Simulation summary

formula & case & method & remark & calculated Δ(E$_C$ − E$_V$) on doping for the host-like band edges [eV] \\
\hline
InGaZnO4 (R3m) with Sr on 25% of the Zn sites (3.1×10²¹ cm⁻³) & crystal with Ga and Zn in separate layers, periodic array of neutral dopants, at the undoped r2SCAN lattice, no spin-orbit coupling & HSE06 on r2SCAN geometries & this method missed its lab check; other states lie between the host-like edges & 0.392 \\